Relaxed structures from a DFT study of Sn on Zn's site at the perfect basal screw dislocation in ZnO (P63mc)

They can include metastable forms and reference structures, such as a clean host or a free molecule. Learned potentials proposed many of the starting structures, and made any amorphous part.

The defect in the dipole's cell (O288SnZn287, charge +1), relaxed in r2SCAN:
576
Lattice="16.8602 -15.5683 1.6174 16.7856 15.5684 -1.618 0 0 12.941" pbc="T T T"
Zn 10.491 8.099 -0.655
O 23.595 7.419 -0.637
Zn 23.595 5.46 -0.542
O 12.356 7.485 -0.465
Zn 21.734 8.098 -0.459
O 21.734 10.068 -0.457
Zn 12.368 10.677 -0.486
Zn 12.362 5.507 -0.392
O 17.982 7.475 -0.373
Zn 16.111 8.095 -0.375
O 16.117 10.07 -0.385
Zn 17.985 10.694 -0.376
O 16.11 4.881 -0.293
O 21.749 4.858 -0.33
Zn 17.973 5.504 -0.282
O 17.981 12.668 -0.302
Zn 16.113 13.28 -0.301
O 23.591 2.24 -0.201
O 12.335 2.288 -0.178
O 17.95 2.277 -0.115
Zn 16.082 2.909 -0.116
Zn 21.677 2.897 -0.133
O 16.115 -0.307 0.139
Zn 17.977 0.309 0.135
Zn 30.176 2.901 0.128
O 21.696 -0.332 0.189
Zn 12.373 0.329 0.202
O 3.941 2.292 0.206
O 17.98 -2.904 0.308
Zn 16.11 -2.279 0.303
Zn 23.537 0.185 0.287
O 26.375 2.25 0.307
O 12.377 -2.903 0.39
Zn 21.706 -2.321 0.392
O 10.53 -0.293 0.419
Zn 7.716 2.879 0.46
Zn 23.611 -4.854 0.645
O 23.6 -2.853 0.592
Zn 10.524 -2.254 0.591
O 7.716 4.858 0.586
Zn 26.439 5.496 0.617
O 10.521 -5.502 0.691
O 27.355 -5.483 0.937
Zn 6.801 -4.845 0.98
O 6.795 -2.873 1.018
Zn 27.373 -2.301 1
Zn 9.55 5.491 1.007
O 9.545 7.474 0.962
Zn 24.52 8.107 0.968
O 27.377 -0.315 1.125
O 24.579 4.728 1.144
O 13.305 10.078 1.136
O 29.224 -2.91 1.22
Zn 4.933 -2.264 1.228
O 13.304 4.886 1.225
O 15.169 7.481 1.242
O 20.786 7.478 1.154
Zn 13.301 8.099 1.153
Zn 18.913 8.104 1.244
O 18.924 10.075 1.241
Zn 15.177 10.684 1.233
Zn 20.789 10.7 1.158
Zn 6.783 0.367 1.29
O 9.488 2.26 1.257
O 18.913 4.878 1.338
Zn 15.168 5.505 1.324
Zn 20.765 5.516 1.263
O 15.17 12.662 1.315
Zn 18.917 13.293 1.317
O 4.942 -0.293 1.433
Zn 29.247 0.263 1.381
Sn 24.709 2.715 1.436
Zn 13.28 2.918 1.441
O 32.973 -0.314 1.476
Zn 1.197 0.316 1.489
O 15.146 2.289 1.502
O 20.723 2.264 1.459
Zn 18.854 2.908 1.506
O 15.232 -13.3 1.726
Zn 18.944 -12.653 1.745
O 13.317 -0.302 1.824
O 18.914 -0.314 1.759
Zn 15.176 0.32 1.754
Zn 20.769 0.307 1.814
O 29.282 2.229 1.774
Zn 4.883 2.926 1.825
O 18.946 -10.68 1.913
Zn 15.22 -10.068 1.914
O 15.178 -2.9 1.923
Zn 18.908 -2.289 1.926
Zn 27.542 2.932 1.935
O 13.348 -10.708 2.008
Zn 20.813 -10.052 1.999
O 15.191 -8.098 2
Zn 18.934 -7.473 2.003
O 18.929 -5.496 2.002
Zn 15.188 -4.871 2.007
O 20.78 -2.909 2.018
Zn 13.312 -2.27 2.005
O 24.568 -0.224 1.977
Zn 9.546 0.349 2.026
O 20.805 -8.076 2.098
Zn 13.333 -7.46 2.083
O 13.321 -5.495 2.105
Zn 20.796 -4.891 2.087
O 6.713 2.265 2.051
O 9.572 -2.884 2.212
Zn 24.552 -2.258 2.204
O 27.37 4.858 2.233
Zn 6.763 5.489 2.207
O 9.579 -8.129 2.286
Zn 24.554 -7.462 2.291
O 24.556 -5.471 2.264
Zn 9.587 -4.853 2.305
O 7.736 -5.498 2.598
Zn 26.411 -4.851 2.554
O 26.39 -2.851 2.626
Zn 7.744 -2.233 2.641
O 10.507 4.872 2.623
O 23.584 7.44 2.579
Zn 10.49 8.103 2.577
Zn 26.39 0.264 2.738
Zn 23.548 5.502 2.749
O 3.998 -2.895 2.843
Zn 30.167 -2.3 2.845
Zn 12.361 5.508 2.843
O 12.353 7.485 2.769
Zn 21.718 8.107 2.773
O 16.115 10.074 2.85
O 21.731 10.075 2.776
Zn 12.357 10.697 2.75
O 7.789 -0.264 2.868
O 23.393 2.246 2.942
Zn 10.482 2.911 2.874
O 16.106 4.883 2.943
O 21.701 4.885 2.891
O 17.98 7.479 2.862
Zn 16.108 8.099 2.861
Zn 17.983 10.696 2.859
O 17.979 12.67 2.933
Zn 16.112 13.282 2.933
O 30.162 -0.322 3.017
Zn 17.969 5.508 2.956
O 2.137 -0.303 3.104
Zn 3.998 0.341 3.057
Zn 32.034 0.299 3.094
O 12.335 2.288 3.057
O 17.943 2.282 3.132
O 26.019 2.291 3.072
Zn 16.074 2.912 3.123
Zn 21.545 2.936 3.1
O 18.012 -13.286 3.364
Zn 16.153 -12.669 3.353
O 16.113 -0.305 3.376
O 21.72 -0.32 3.437
Zn 12.374 0.328 3.437
Zn 17.975 0.313 3.375
O 3.942 2.292 3.441
Zn 30.172 2.915 3.416
O 16.142 -10.698 3.535
Zn 18.012 -10.064 3.531
O 17.978 -2.904 3.546
Zn 16.11 -2.276 3.54
O 21.755 -10.669 3.616
Zn 12.451 -10.039 3.629
O 17.996 -8.091 3.622
Zn 16.13 -7.468 3.616
O 16.121 -5.496 3.626
Zn 17.99 -4.878 3.619
O 12.377 -2.902 3.625
Zn 21.713 -2.304 3.634
Zn 23.558 0.262 3.615
O 12.39 -8.084 3.706
Zn 21.753 -7.47 3.716
O 21.752 -5.486 3.705
Zn 12.383 -4.87 3.722
O 10.53 -0.292 3.654
Zn 7.716 2.878 3.694
O 23.599 -2.86 3.829
Zn 10.524 -2.253 3.826
O 7.716 4.857 3.82
O 23.614 -8.095 3.908
Zn 10.526 -7.469 3.907
O 10.521 -5.502 3.923
Zn 23.609 -4.856 3.883
Zn 26.38 5.471 3.851
O 27.352 -5.48 4.163
Zn 6.8 -4.844 4.215
Zn 9.55 5.489 4.24
O 9.547 7.472 4.195
Zn 24.522 8.104 4.202
O 6.795 -2.872 4.252
Zn 27.354 -2.242 4.252
O 24.552 4.799 4.311
O 27.332 -0.231 4.377
O 20.784 7.484 4.392
Zn 13.3 8.1 4.384
O 13.303 10.079 4.36
Zn 20.788 10.701 4.396
O 29.199 -2.887 4.458
Zn 4.933 -2.264 4.463
Zn 6.784 0.366 4.525
O 9.488 2.259 4.491
Zn 24.466 2.855 4.55
O 13.304 4.885 4.459
Zn 20.758 5.523 4.521
O 15.168 7.482 4.478
Zn 18.91 8.106 4.481
O 18.922 10.077 4.476
Zn 15.173 10.691 4.467
O 15.163 12.669 4.547
Zn 29.212 0.306 4.622
O 18.906 4.881 4.576
Zn 15.168 5.507 4.562
Zn 18.917 13.293 4.552
O 4.943 -0.293 4.668
O 32.973 -0.313 4.709
Zn 1.196 0.315 4.723
O 15.143 2.289 4.742
O 20.708 2.267 4.723
Zn 13.278 2.917 4.677
Zn 18.845 2.913 4.761
O 15.219 -13.3 4.98
Zn 18.946 -12.653 4.982
O 18.915 -0.315 4.995
Zn 15.175 0.32 4.992
O 29.132 2.285 4.998
O 13.316 -0.303 5.06
Zn 20.77 0.307 5.055
Zn 4.884 2.924 5.061
O 18.946 -10.681 5.151
Zn 15.226 -10.062 5.155
Zn 20.813 -10.055 5.234
O 15.192 -8.094 5.236
Zn 18.934 -7.471 5.239
O 18.93 -5.495 5.238
Zn 15.189 -4.869 5.243
O 15.178 -2.898 5.159
Zn 13.31 -2.271 5.242
Zn 18.911 -2.29 5.163
O 24.599 -0.279 5.232
O 13.35 -10.697 5.251
O 20.804 -8.079 5.333
Zn 13.334 -7.453 5.325
O 13.321 -5.489 5.342
Zn 20.797 -4.887 5.323
O 20.783 -2.906 5.255
Zn 9.546 0.349 5.261
O 6.714 2.264 5.286
O 9.571 -2.884 5.446
Zn 6.763 5.484 5.442
O 9.579 -8.13 5.513
Zn 24.554 -7.468 5.525
O 24.557 -5.48 5.497
Zn 9.586 -4.853 5.538
Zn 24.553 -2.274 5.451
Zn 27.422 2.99 5.456
O 27.332 4.903 5.488
O 7.734 -5.498 5.83
Zn 26.413 -4.86 5.786
O 23.584 7.445 5.812
Zn 10.492 8.095 5.81
O 26.398 -2.868 5.857
Zn 7.743 -2.234 5.876
O 10.508 4.87 5.858
Zn 23.583 5.481 5.935
Zn 26.357 0.309 6.047
O 12.357 7.482 6.002
Zn 21.724 8.105 6.011
O 21.73 10.075 6.012
Zn 12.364 10.684 5.984
O 3.997 -2.893 6.078
Zn 30.161 -2.281 6.077
O 7.789 -0.265 6.103
O 23.499 2.228 6.135
Zn 10.482 2.909 6.11
O 21.722 4.874 6.119
Zn 12.363 5.506 6.078
O 17.98 7.479 6.099
Zn 16.108 8.099 6.095
O 16.115 10.074 6.081
Zn 17.983 10.695 6.096
O 30.154 -0.3 6.233
O 16.107 4.883 6.179
Zn 17.97 5.508 6.2
O 17.979 12.669 6.167
Zn 16.112 13.283 6.166
O 2.137 -0.303 6.338
Zn 3.999 0.34 6.293
Zn 32.031 0.3 6.324
O 12.335 2.288 6.294
Zn 21.656 2.909 6.323
O 17.938 2.28 6.38
Zn 16.073 2.912 6.363
O 18.014 -13.287 6.601
Zn 16.16 -12.663 6.594
O 16.113 -0.306 6.612
Zn 17.975 0.31 6.612
Zn 30.145 2.901 6.642
O 21.737 -0.319 6.669
Zn 12.372 0.327 6.673
O 3.943 2.29 6.677
O 16.143 -10.694 6.774
Zn 18.013 -10.062 6.769
O 17.978 -2.903 6.782
Zn 16.109 -2.277 6.776
Zn 23.576 0.308 6.822
O 26.271 2.246 6.806
O 21.754 -10.671 6.852
Zn 12.428 -10.035 6.862
O 12.384 -8.08 6.94
O 17.995 -8.089 6.858
Zn 16.129 -7.468 6.856
O 16.121 -5.497 6.863
O 21.749 -5.494 6.939
Zn 17.99 -4.878 6.855
O 12.375 -2.903 6.861
Zn 21.725 -2.299 6.869
O 10.529 -0.294 6.89
Zn 7.717 2.876 6.93
Zn 21.752 -7.476 6.95
Zn 12.381 -4.871 6.96
O 23.613 -8.101 7.142
Zn 10.517 -7.471 7.134
Zn 23.609 -4.872 7.118
O 23.598 -2.884 7.07
Zn 10.522 -2.255 7.062
O 7.715 4.855 7.056
Zn 26.355 5.511 7.124
O 10.519 -5.501 7.157
O 27.356 -5.489 7.396
Zn 6.8 -4.846 7.449
O 9.549 7.467 7.43
Zn 24.507 8.104 7.438
O 6.795 -2.873 7.486
Zn 27.363 -2.283 7.487
Zn 9.551 5.484 7.476
O 27.363 -0.304 7.627
O 24.538 4.826 7.551
O 20.789 7.475 7.627
Zn 13.304 8.091 7.62
O 13.309 10.069 7.595
Zn 20.789 10.699 7.632
O 29.218 -2.904 7.691
Zn 4.933 -2.266 7.699
O 9.488 2.258 7.727
Zn 24.503 2.86 7.712
O 13.306 4.884 7.696
Zn 20.782 5.508 7.745
O 15.173 7.478 7.714
Zn 18.918 8.1 7.717
O 18.923 10.073 7.711
Zn 15.178 10.685 7.703
Zn 6.784 0.364 7.761
O 18.921 4.88 7.811
Zn 15.172 5.503 7.8
O 15.175 12.662 7.783
Zn 18.917 13.292 7.787
O 4.943 -0.294 7.903
O 32.973 -0.311 7.937
Zn 29.216 0.3 7.865
O 20.745 2.27 7.944
Zn 13.28 2.916 7.915
Zn 1.196 0.316 7.957
O 15.145 2.289 7.983
Zn 18.88 2.909 7.987
O 15.196 -13.296 8.2
Zn 18.948 -12.653 8.219
O 18.925 -0.314 8.228
Zn 15.173 0.32 8.227
O 29.146 2.271 8.236
O 13.315 -0.303 8.295
Zn 20.782 0.31 8.278
Zn 4.886 2.924 8.297
O 18.947 -10.681 8.386
Zn 15.208 -10.066 8.389
O 15.175 -2.901 8.394
Zn 18.915 -2.289 8.396
O 13.333 -10.705 8.476
Zn 20.813 -10.057 8.471
O 15.185 -8.097 8.471
Zn 18.935 -7.472 8.474
O 18.93 -5.496 8.473
Zn 15.185 -4.872 8.479
O 20.786 -2.907 8.486
Zn 13.31 -2.271 8.477
O 24.614 -0.29 8.453
Zn 9.545 0.347 8.497
O 6.715 2.263 8.523
Zn 27.304 2.89 8.467
O 20.804 -8.082 8.569
Zn 13.324 -7.463 8.566
O 13.318 -5.496 8.58
Zn 20.798 -4.887 8.555
O 24.556 -5.495 8.734
O 9.571 -2.887 8.683
Zn 24.561 -2.278 8.675
O 27.325 4.843 8.713
Zn 6.764 5.483 8.679
O 9.576 -8.1 8.757
Zn 24.554 -7.481 8.759
Zn 9.584 -4.859 8.774
Zn 26.413 -4.882 9.02
Zn 10.493 8.087 9.047
O 7.731 -5.496 9.068
O 26.396 -2.896 9.095
Zn 7.742 -2.238 9.113
O 10.507 4.871 9.095
O 23.585 7.443 9.059
Zn 23.59 5.475 9.171
O 12.358 7.479 9.238
Zn 21.725 8.097 9.247
O 21.729 10.07 9.249
Zn 12.369 10.671 9.218
O 3.998 -2.895 9.314
Zn 30.171 -2.294 9.309
O 7.789 -0.268 9.339
Zn 26.379 0.295 9.262
Zn 10.48 2.909 9.346
Zn 12.363 5.503 9.313
O 17.987 7.474 9.336
Zn 16.115 8.093 9.331
O 16.119 10.069 9.317
Zn 17.987 10.692 9.331
O 23.526 2.238 9.367
O 16.118 4.881 9.415
O 21.73 4.874 9.363
Zn 17.984 5.501 9.433
O 17.984 12.666 9.403
Zn 16.116 13.28 9.401
O 30.173 -0.316 9.466
Zn 3.999 0.34 9.527
O 12.333 2.287 9.53
Zn 21.683 2.908 9.547
O 2.138 -0.304 9.571
Zn 32.04 0.303 9.559
O 17.961 2.282 9.61
Zn 16.091 2.91 9.597
O 18.006 -13.285 9.832
Zn 16.148 -12.666 9.819
O 16.115 -0.307 9.845
Zn 17.975 0.312 9.838
Zn 30.131 2.896 9.849
O 21.743 -0.319 9.9
Zn 12.372 0.327 9.909
O 3.942 2.29 9.911
O 16.139 -10.696 10.002
Zn 18.008 -10.063 10.002
O 17.977 -2.905 10.013
Zn 16.109 -2.279 10.009
Zn 23.583 0.31 10.015
O 21.755 -10.671 10.089
Zn 12.4 -10.071 10.098
O 17.994 -8.09 10.092
Zn 16.127 -7.471 10.088
O 16.12 -5.499 10.097
Zn 17.988 -4.88 10.088
O 12.376 -2.902 10.097
Zn 21.727 -2.3 10.098
O 10.529 -0.294 10.126
O 26.311 2.216 10.059
O 12.378 -8.104 10.177
Zn 21.753 -7.477 10.185
O 21.749 -5.495 10.171
Zn 12.382 -4.87 10.196
Zn 7.716 2.878 10.167
Zn 23.609 -4.875 10.349
O 23.6 -2.885 10.299
Zn 10.522 -2.256 10.297
O 7.716 4.857 10.294
Zn 26.38 5.487 10.333
O 23.614 -8.102 10.382
Zn 10.522 -7.465 10.377
O 10.52 -5.497 10.397
O 27.359 -5.497 10.636
Zn 6.799 -4.851 10.688
O 6.794 -2.877 10.724
Zn 27.376 -2.306 10.707
Zn 9.55 5.488 10.713
O 9.548 7.472 10.669
Zn 24.516 8.093 10.678
O 27.389 -0.329 10.846
O 24.555 4.813 10.805
O 13.31 10.068 10.836
O 29.228 -2.918 10.924
Zn 4.933 -2.267 10.935
Zn 24.571 2.851 10.9
O 13.306 4.885 10.931
O 15.173 7.477 10.948
O 20.794 7.469 10.869
Zn 13.304 8.09 10.856
O 18.925 10.071 10.948
Zn 15.181 10.681 10.937
Zn 20.79 10.698 10.868
Zn 6.783 0.365 10.996
O 9.488 2.259 10.964
Zn 15.171 5.502 11.03
Zn 20.791 5.502 10.985
Zn 18.923 8.098 10.953
O 15.18 12.657 11.018
Zn 18.917 13.292 11.023
O 4.942 -0.295 11.139
Zn 29.24 0.288 11.092
Zn 13.281 2.916 11.147
O 18.932 4.874 11.051
O 32.979 -0.314 11.172
Zn 1.201 0.317 11.192
O 15.145 2.288 11.209
O 20.783 2.271 11.187
Zn 18.901 2.903 11.221
O 15.199 -13.295 11.432
Zn 18.947 -12.652 11.448
O 13.317 -0.302 11.53
O 18.917 -0.315 11.458
Zn 15.176 0.319 11.461
Zn 20.768 0.305 11.494
O 29.192 2.253 11.479
Zn 4.883 2.925 11.532
O 18.947 -10.68 11.618
Zn 15.208 -10.07 11.619
O 15.177 -2.903 11.628
Zn 18.911 -2.291 11.628
Zn 27.37 2.907 11.6
O 13.338 -10.71 11.709
Zn 20.813 -10.054 11.706
O 15.187 -8.099 11.706
Zn 18.934 -7.473 11.708
O 18.928 -5.497 11.707
Zn 15.184 -4.875 11.713
O 20.782 -2.911 11.712
Zn 13.311 -2.27 11.712
O 24.615 -0.281 11.677
Zn 9.545 0.348 11.732
O 20.805 -8.078 11.806
Zn 13.324 -7.471 11.792
O 13.319 -5.502 11.813
Zn 20.796 -4.893 11.786
O 6.712 2.263 11.758
O 9.57 -2.887 11.919
Zn 24.571 -2.292 11.892
O 27.347 4.842 11.939
Zn 6.763 5.489 11.915
O 9.581 -8.119 11.993
Zn 24.553 -7.473 11.997
O 24.554 -5.484 11.972
Zn 9.583 -4.857 12.012
O 7.732 -5.505 12.307
Zn 26.415 -4.883 12.255
O 26.4 -2.892 12.325
Zn 7.743 -2.235 12.347
O 10.507 4.872 12.331
Zn 26.403 0.267 12.449
Zn 30.176 -2.306 12.542
O 3.998 -2.897 12.55
O 7.789 -0.266 12.574
Zn 10.482 2.911 12.581
O 30.183 -0.329 12.703
O 2.136 -0.304 12.809
Zn 3.998 0.341 12.763
Zn 32.05 0.299 12.793
Zn 16.155 -12.665 13.043
O 18.013 -13.285 13.064
O 16.142 -10.696 13.235
Zn 18.01 -10.064 13.236
O 21.755 -10.67 13.323
Zn 12.424 -10.065 13.33
O 17.995 -8.091 13.327
Zn 16.128 -7.471 13.321
O 16.121 -5.499 13.332
Zn 17.989 -4.879 13.324
O 12.384 -8.101 13.414
Zn 21.754 -7.468 13.421
O 21.752 -5.482 13.409
Zn 12.383 -4.871 13.427
O 23.613 -8.095 13.618
Zn 10.526 -7.468 13.607
